First-principles data

Task: estimate the HSE06 hybrid DFT result for a (001) thin film of LaAu (thickness ~9 Å, Ag replacing the outermost Au atoms) (remark: doubtful: this k-mesh is coarse for a metal).
Answer: vacuum work function 2.89 eV

Q: What does r2SCAN+rVV10 give for a 2D form of NiSe (P-3m1) (4-layer slab)?
A: The vacuum work function is 4.84 eV.